We ran a collision-limit estimate on r2SCAN-D4//PBE0-D3(BJ) on the gas-phase reaction [Sn(OEt)4]2 → 2 Sn(OEt)4 (remark: not checked against measurements) and found that its log10 of the upper limit to the high-pressure-limit rate constant (s⁻¹) at 200 °C is 5.0, its log10 of the upper limit to the high-pressure-limit rate constant (s⁻¹) at 300 °C is 7.8 and its log10 of the upper limit to the high-pressure-limit rate constant (s⁻¹) at 400 °C is 9.7. We ran a collision-limit estimate on ωB97M(2)//PBE0-D3(BJ) on the gas-phase reaction TeMe(NHMe) → TeMe + NHMe (remark: not checked against measurements; spin-orbit coupling is treated only roughly) and found that its log10 of the upper limit to the high-pressure-limit rate constant (s⁻¹) at 200 °C is -3.8, its log10 of the upper limit to the high-pressure-limit rate constant (s⁻¹) at 300 °C is 0.0 and its log10 of the upper limit to the high-pressure-limit rate constant (s⁻¹) at 400 °C is 2.7. We ran a collision-limit estimate on ωB97M(2)//PBE0-D3(BJ) on the gas-phase reaction [AlMe2Cl]2 → 2 AlMe2Cl (remark: not checked against measurements) and found that its log10 of the upper limit to the high-pressure-limit rate constant (s⁻¹) at 200 °C is 5.5, its log10 of the upper limit to the high-pressure-limit rate constant (s⁻¹) at 300 °C is 7.8 and its log10 of the upper limit to the high-pressure-limit rate constant (s⁻¹) at 400 °C is 9.4. We ran a collision-limit estimate on ωB97M(2)//PBE0-D3(BJ) on the gas-phase reaction AlCl2(dmp) → AlCl2 + dmp (dmp: 3-dimethylaminopropyl) (remark: not checked against measurements) and found that its log10 of the upper limit to the high-pressure-limit rate constant (s⁻¹) at 200 °C is -31.0, its log10 of the upper limit to the high-pressure-limit rate constant (s⁻¹) at 300 °C is -21.9 and its log10 of the upper limit to the high-pressure-limit rate constant (s⁻¹) at 400 °C is -15.5. We ran a collision-limit estimate on r2SCAN-D4//PBE0-D3(BJ) on the gas-phase reaction Ga(NMe2)2 → Ga(NMe2) + NMe2 (remark: not checked against measurements) and found that its log10 of the upper limit to the high-pressure-limit rate constant (s⁻¹) at 200 °C is 7.2, its log10 of the upper limit to the high-pressure-limit rate constant (s⁻¹) at 300 °C is 9.2 and its log10 of the upper limit to the high-pressure-limit rate constant (s⁻¹) at 400 °C is 10.6. We ran a collision-limit estimate on PBE0-D3(BJ) on the gas-phase reaction Cr(C2H4)(CO)5 → Cr(C2H4)(CO)4 + CO (remark: not checked against measurements) and found that its log10 of the upper limit to the high-pressure-limit rate constant (s⁻¹) at 200 °C is 2.7, its log10 of the upper limit to the high-pressure-limit rate constant (s⁻¹) at 300 °C is 5.4 and its log10 of the upper limit to the high-pressure-limit rate constant (s⁻¹) at 400 °C is 7.3. We ran a collision-limit estimate on PBE0-D3(BJ) on the gas-phase reaction HfH2 → HfH + H (remark: not checked against measurements; spin-orbit coupling is treated only roughly) and found that its log10 of the upper limit to the high-pressure-limit rate constant (s⁻¹) at 200 °C is -16.6, its log10 of the upper limit to the high-pressure-limit rate constant (s⁻¹) at 300 °C is -11.0 and its log10 of the upper limit to the high-pressure-limit rate constant (s⁻¹) at 400 °C is -7.0. When the gas-phase reaction SnCl2(thf) → SnCl2 + THF (thf: tetrahydrofuran) is calculated with a collision-limit estimate on ωB97M-V//PBE0-D3(BJ) (remark: not checked against measurements), the log10 of the upper limit to the high-pressure-limit rate constant (s⁻¹) at 200 °C is 9.0, the log10 of the upper limit to the high-pressure-limit rate constant (s⁻¹) at 300 °C is 10.6 and the log10 of the upper limit to the high-pressure-limit rate constant (s⁻¹) at 400 °C is 11.8.